a Si dangling bond (backed by two Ge and one O) with added O near the interface of HfO2/SiO2 on Si0.75Ge0.25(001) strained to Si, 0.4 Å into the Si0.75Ge0.25 from interface 4, the lower (001) face of Si0.75Ge0.25 against SiO2 by HISS (remark: one site in one model; the site was built around H, so may be tight; a lower structure may be missing; the passivant also bonds to other atoms; includes a wider rearrangement of the stack; not checked against measurements) => energy of reaction for passivation, with the atomic chemical potential fixed by O₂ molecules and E_F at the centre of the Si₀.₇₅Ge₀.₂₅ band gap (negative if energy is released) -3.82 eV, passivation reaction energy (negative if exothermic) from H2O, releasing H2 (Fermi level at mid-gap of Si0.75Ge0.25) -1.07 eV
m-phase HfO₂(001) film between TiN(111) contacts, Ti atom (bonded to 3 O at 2.02 to 2.33 Å and 3 N at 2.07 to 2.10 Å; in the electrode's outer plane) in a stack by PBEsol ΔSCF on r2SCAN geometries (remark: atoms' shifts narrowly missed their lab check; one small model of the interface) => Ti 2p3/2 binding energy relative to the Fermi level, calibrated to one measured line 455.50 eV, Ti 2p core-level shift relative to the mean binding energy inside the electrode -0.14 eV, initial-state ΔBE(Ti 2p) vs. mean line in the electrode interior 0.03 eV, final-state contribution to the Ti 2p core-level shift relative to the mean line inside the electrode -0.17 eV
a bilayer of WSSe (Se-W-S from the bottom) on MoSSe (S-Mo-Se from the bottom) sliding from AbA BaB to AbA CbC stacking, sites lettered from the bottom, anions in capitals, strained to a common lattice by DFT-LDA (remark: not checked against measurements; the LDA lacks long-range dispersion) => interlayer binding energy E_b (AbA BaB stacking) 13.58 meV/Å²
vitreous Si₂N₂O, reaction Si-N + HF → Si-F + H-N of one molecule with one Si-N bond, for a single 1.73 Å bond selected for its low transition-state energy, attacked Si coordinated by 3 O and 1 N, leaving N by 3 Si at 116° and 123° to that bond by transition-state theory on r2SCAN+rVV10 (remark: not checked against measurements; a learned potential made the glass; other bonds change too; the highest of 2 saddles; the attacked bond doesn't fully break; no tunnelling or back reaction) => log10(A/s⁻¹) at 900 °C (ZPE term included in A) 12.8
Si₂H₆ on Cu(111) by optB88-vdW//rev-vdW-DF2 (remark: the same calculation in rev-vdW-DF2 missed its lab check; an adsorbate has partly split) => chemisorption or physisorption energy (negative if bound) -0.82 eV, formation energy relative to SiH₄(g) and H₂(g) -0.69 eV
reaction Al(CH₃)₂* + IrCl(CO)₃* → Al(CH₃)₂Cl* + Ir(CO)₃* on the Al/Ir-terminated IrAl(110) surface by RPBE//rev-vdW-DF2 (remark: this method puts whole depositions too far uphill) => ΔE_rxn (species adsorbed separately) -1.07 eV
reaction Ru(dmbd)(CO)2* → Ru(dmbd)(CO)* + CO* on Ru(10-11), dmbd: 2,3-dimethylbutadiene by optB88-vdW//rev-vdW-DF2 (remark: the same calculation in rev-vdW-DF2 missed its lab check) => intrinsic activation energy of the surface step, from the adsorbed reactant 0.20 eV
amorphous phase of In-Ga-Zn-O with 1:3:2 cation stoichiometry, O atom (neighbours Ga at 1.81 Å (which has 3 O), Ga at 1.90 Å (4 O), Zn at 2.09 Å (4 O); 2.7 Å from the defect) at an O vacancy (charge +2; the missing O was bonded to 2 Ga and 1 Zn; nearest metals Ga at 2.3 Å, Zn at 2.7 Å, Ga at 3.2 Å, Ga at 3.4 Å and Zn at 3.5 Å), broadening width 1 eV, energies corrected to reproduce the experimental peak in ZnO by LAK with a full core hole on r2SCAN geometries (remark: such values missed their lab check; a learned potential made the glass) => X-ray absorption onset E_onset at the O K edge (0.25 Mb criterion) 531.23 eV, O K-edge absorption centroid position in the 528–548 eV window 538.18 eV, O K-edge XANES peak energy (peak 1 of 3) 531.6 eV, position of the 2nd of 3 oxygen K-edge absorption peaks 535.3 eV, energy position of peak 3 of 3 in the O K-edge absorption spectrum 545.0 eV
atomic F adsorbed on N-terminated ε-TaN(10-11) by rev-vdW-DF2 (remark: this method missed its lab check on binding energies) => Gibbs adsorption energy within the harmonic approximation at 200 °C and 10 Pa -5.25 eV, Gibbs adsorption energy within the harmonic approximation at 300 °C and 10 Pa -5.05 eV, Gibbs adsorption energy within the harmonic approximation at 400 °C and 10 Pa -4.84 eV
non-crystalline Ta₂O₅ with 4.7 surface OH groups per square nanometer, reaction O-H* + Ru(EtCp)2 → O-Ru(EtCp)* + EtCpH (Ru(EtCp)2 = bis(ethylcyclopentadienyl)ruthenium) at a full inhibitor layer of butanethiol (bound by BuSH + OH* → C4H9S* + H2O; 3.1 per nm²), 1.27 nm² surface unit cell, gas-phase pressure of 10 Pa by transition-state theory on optB88-vdW//r2SCAN+rVV10 (remark: not checked against measurements; from a constrained structure, not a true saddle; one patch of a glass that a learned potential made; the slab has a lower form; with estimated vibrations) => activation energy of the reaction from the adsorbed state, from the local Arrhenius slope at 250 °C 1.41 eV, log10 of the first-order rate constant for reaction of the adsorbed species, in s⁻¹, at 250 °C -1.5, log10(k_rev/s⁻¹) at 250 °C 12.5, log10 of the reactive uptake coefficient at 250 °C -10.6
AlN(0001) slab in which three of every four top aluminum atoms carry NH₂ and the fourth carries NH₃, reaction N-H* + MoCp2H2 → N-MoH(C5H5)2* + H2 (MoCp2H2 = bis(cyclopentadienyl)dihydridomolybdenum), 1.00 nm² surface unit cell, gas-phase pressure of 10 Pa by transition-state theory on optB88-vdW//r2SCAN+rVV10 (remark: r2SCAN+rVV10 missed its lab check on sticking probabilities; a higher saddle may lie on the way; an upper limit; other bonds change too; the polar slab has an unscreened field; with estimated vibrations) => log10 of the net turnover frequency in s⁻¹ at 150 °C, neglecting competing reactions -32.1, log10 of the net turnover frequency in s⁻¹ at 250 °C, neglecting competing reactions -26.1, log10 of the net turnover frequency in s⁻¹ at 350 °C, neglecting competing reactions -21.9, log10 of the net turnover frequency in s⁻¹ at 450 °C, neglecting competing reactions -18.9
the gas-phase reaction ReO3Me + H2O → ReO3(OH) + CH4 by PBE0-D3(BJ) => imaginary frequency of the transition state (absolute value) 1337 cm^-1, breaking O-H bond length in the transition state 1.186 angstrom, breaking Re-C bond length in the transition state 2.382 angstrom, d_TS(C-H), forming bond 1.401 angstrom, d_TS(Re-O), forming bond 2.076 angstrom
surface reaction CH₂OH_ads → CHOH_ads + H_ads on CoAl(110), Al/Co termination by RPBE//rev-vdW-DF2 (remark: not checked against measurements) => ΔE_rxn (species adsorbed separately) -0.29 eV
amorphous In-Ga oxide (In:Ga = 1:2), Ga atom (neighbours O at 1.86, 1.86, 1.87 and 1.98 Å; H at 1.81 Å; nearest metal In at 2.97 Å; 1.81 Å from the defect) at interstitial H (charge -1; as H on metal; nearest metals Ga at 1.8 Å, In at 1.9 Å, In at 2.7 Å, Ga at 2.9 Å and Ga at 3.4 Å) by r²SCAN (remark: such values missed their lab check; a learned potential made the glass; usually not the lowest form at this charge) => ⁷¹Ga quadrupolar coupling constant C_Q -10.1 MHz, η (EFG) 0.77
an isolated pair of neutral Ge and Pd atoms, lowest electronic state found, spin-unrestricted by scalar-relativistic LDA (remark: unlike r2SCAN's) => number of excess majority-spin electrons at a distance of 1.3 Å 0.00
gaseous GeCl2(NCMe)⁻, doublet, in loosely held pieces, anion of: (acetonitrile)dichlorogermanium by ωB97X-D3(BJ) => charge on the Ge atom from Hirshfeld population analysis (HPA) -0.15 e, Hirshfeld charge q(Cl) per atom -0.36 e, Hirshfeld spin population on the Ge atom 0.83, Hirshfeld N_α − N_β for each Cl atom 0.07
reaction of adsorbed cyclo[CCH₂CH₂CHCHCHCH₂CH] with adsorbed O to adsorbed cyclo[CCCH₂CH₂CHCHCHCH₂] and OH on Rh(211) by harmonic transition-state theory on r2SCAN+rVV10//rev-vdW-DF2 (remark: the same calculation in rev-vdW-DF2 missed its lab check on barriers; the slab's lower magnetic state isn't used) => log₁₀(k_1/s⁻¹), forward step, per site with θ = 1 for each adsorbed reactant, T = 200 °C 4.6, log₁₀(k_1/s⁻¹), forward step, per site with θ = 1 for each adsorbed reactant, T = 300 °C 6.1, log₁₀(k_1/s⁻¹), forward step, per site with θ = 1 for each adsorbed reactant, T = 400 °C 7.1, log₁₀(k_−1/s⁻¹), reverse step, per site with θ = 1 for each reacting adsorbate, T = 300 °C -2.0
hexafluorobutadiene adsorbed on bare NiSi(010), in the setting Pnma, whose b is the shortest axis, coverage 0.89 per nm², intact by r2SCAN+rVV10 (remark: not checked against measurements; the thin slab distorts; the surface is metastable, as it has a lower form; at best metastable, as a reacted form is lower in r2SCAN+rVV10) => E_slab+ads − E_slab − E_ads,free -2.75 eV
a-In-Ga-O (cation ratio In:Ga = 3:1), Ga atom (neighbours O at 1.80, 1.81 and 1.90 Å; nearest metal Ga at 3.03 Å; 1.95 Å from the defect) with the most spin in its sphere at an O vacancy (charge +1; the missing O was bonded to 2 In and 1 Ga; nearest metals Ga at 2.0 Å, In at 2.3 Å, In at 2.4 Å, Ga at 2.9 Å and In at 3.5 Å) by LAK on r2SCAN geometries (remark: a learned potential made the glass; it may ionize in a larger cell; this form is never the stable one in HSE06) => s-orbital spin population in the atom's PAW sphere 0.063 electrons, p spin population ρ_p inside the atom's PAW sphere 0.062 electrons, spin-up minus spin-down d occupation in the atom's PAW sphere 0.005 electrons
amorphous SiO2 with 4.1 OH per nm², reaction O-H* + Ta(NMe2)5 → O-Ta(NMe2)4* + HNMe2 (Ta(NMe2)5 = pentakis(dimethylamido)tantalum) at a full inhibitor layer of acetic acid (bound by AcOH + OH* → C2H3O2* + H2O; 3.4 per nm²), 1.45 nm² cell by r2SCAN+rVV10 (remark: one patch of a glass that a learned potential made; the slab has a lower form) => transition-state Bader charge of the reacting O atom -1.58 e, transition-state Bader charge of the reacting H atom 0.40 e, transition-state Bader charge of the reacting Ta atom 2.71 e, transition-state Bader charge of the reacting N atom -1.08 e
transfer of one H atom from adsorbed Cp to the Si-terminated CoSi₂(111) surface to leave adsorbed cyclo[CCHCHCHCH] by RPBE//rev-vdW-DF2 => intrinsic activation energy of the surface step, from the adsorbed reactant 0.66 eV
germanium, substitutional N next to H at an interstitial site (N_Ge–Hᵢ), lowest-energy structure taken separately for each charge by HSE => relaxation volume for q = -1, E_F at the VBM -5.5 Å³, defect relaxation volume in charge state -1 at E_F = E_CBM -13.7 Å³
Li_i in amorphous La₂O₃, charge q = +1, average of all cells by DD-PBE0 on r2SCAN geometries (remark: not checked against measurements; a learned potential made the glass) => activation barrier for moving 10 Å from the ground-state site 1.80 eV
isolated neutral He–Tc diatomic system, lowest-energy electronic solution found, vs. two non-interacting atoms by scalar-relativistic CCSD(T) (remark: not checked against measurements) => interatomic potential energy U(r) at r = 0.07 Å 10161.6 eV, interatomic potential energy U(r) at r = 0.1 Å 5925.2 eV, interatomic potential energy U(r) at r = 0.125 Å 4096.4 eV, interatomic potential energy U(r) at r = 0.15 Å 2967.2 eV, interatomic potential energy U(r) at r = 0.2 Å 1733.0 eV, interatomic potential energy U(r) at r = 0.25 Å 1125.8 eV
gaseous InEt3, name: triethylindium by PBE0-D3(BJ)//ωB97X-D3(BJ) (remark: not checked against measurements) => vertical IP 8.07 eV, adiabatic IP 7.24 eV, adiabatic electron affinity EA_ad 0.33 eV, VDE of the anion 1.03 eV
one Ni atom on defect-free freestanding single-layer GaS by RPBE on r2SCAN+rVV10 geometries (remark: not checked against measurements) => activation energy for penetration of the sheet from its lowest-energy site 1.63 eV
amorphous phase of In-Ga-Zn-O with 2:1:3 cation stoichiometry, In atom (bonded to 6 O; 2.74 Å from the defect) (the lower in coupling of 2 such) at interstitial H (charge -1; as a hydroxyl; nearest metals Zn at 2.4 Å, Ga at 2.5 Å, In at 2.7 Å, In at 2.7 Å and In at 2.7 Å) by HSE06 on r2SCAN geometries (remark: such values missed their lab check, which had only other elements; a learned potential made the glass; metals trap two of the electrons, and in HSE06 such forms are almost never as stable as charge +1; includes a lasting rearrangement of the glass) => C_Q(¹¹⁵In) -217 MHz
monoclinic hafnia, O vacancy (V_O), charge -1, spin 1/2, on the O site with 4 Hf at a mean 2.20 Å, about C1 symmetry, nucleus: Hf with 6 O at 2.08 to 2.26 Å, with the most spin by r2SCAN on HSE06 geometries (remark: hardly checked against measurements for such a metal; the orbital term is left out, and may be large; the isotropic part lacks core polarization) => isotropic component of the ¹⁷⁷Hf hyperfine tensor -13.0 MHz, ¹⁷⁷Hf dipolar HFC A_dip (A∥ = A_iso + 2A_dip) 5.77 MHz
amorphous hydrogenated silicon carbide (a-SiC:H) containing 42 at.% hydrogen (Si₄₀C₄₄H₆₀ model), reaction Si-H + HCl → Si-Cl + H2 of one molecule with one Si-H bond, via the lowest-energy TS located among the bonds studied by rev-vdW-DF2 on r2SCAN+rVV10 geometries (remark: barely checked against measurements; the glass is a bond-switching model; probably about 0.2 eV too low, to judge by coupled cluster on molecules) => activation energy relative to the molecule's lowest-energy state next to the bond 0.56 eV
amorphous-phase InGaZnO₄, Zn atom (bonded to 4 O; 3.82 Å from the defect) at interstitial H (charge -1; as a hydroxyl; nearest metals Zn at 2.4 Å, Ga at 2.4 Å, Zn at 2.7 Å, In at 3.1 Å and In at 3.3 Å) by HSE06 on r2SCAN geometries (remark: such values missed their lab check; a learned potential made the glass; metals trap two of the electrons, and in HSE06 such forms are almost never as stable as charge +1; includes a lasting rearrangement of the glass) => nuclear quadrupole coupling constant C_Q of ⁶⁷Zn 19.9 MHz
Ti(C₂H₅)(CH₃)Cl₂* -> Ti(C₂H₄)(CH₃)Cl₂* + H* on γ-TiAl(110) with Al termination by r2SCAN+rVV10//rev-vdW-DF2 (remark: the same calculation in rev-vdW-DF2 missed its lab check; the slab's lower magnetic state isn't used; further bonds break past the saddle) => intrinsic activation energy of the surface step, from the adsorbed reactant 1.01 eV
hydroxylated m-ZrO₂(1̄11) with 4.5 × 10¹⁴ bridging OH/cm², bis(ethylcyclopentadienyl)ruthenium adsorbed on a full inhibitor layer of butanal (bound by butanal + H* → C4H9O*; 3.0 per nm²), less one molecule per cell,, 1.33 nm² surface unit cell by transition-state theory on HSE06-D3(BJ)//r2SCAN+rVV10 (remark: not checked against measurements; with estimated vibrations) => k_B T² d ln k_des/dT for molecular desorption at 250 °C 1.20 eV, lg(k_des/s⁻¹), molecular desorption, T = 150 °C 4.0, lg(k_des/s⁻¹), molecular desorption, T = 250 °C 6.7, lg(k_des/s⁻¹), molecular desorption, T = 350 °C 8.6